Computed values

| formula | symmetry | functional | remark | formation energy referenced to the P4/nmm phases of NpOI and NpOBr [meV atom⁻¹] |
|---|---|---|---|---|
| BrI3Np4O4 | I4mm, tetragonal | SevenNet-l3i5 (machine-learned potential) | doubtful: it includes the strain energy of another functional's geometry | -2.230 |